compound; symmetry; system; theory; remark; volume [Å3/atom]
Mn₁₃Fe₃; Amm2; under biaxial strain of +1.2% in the (100) plane; PBEsol; doubtful; 11
K2Pd2CoS4; Fmmm; spins alternating (001) planes; PBEsol; -; 22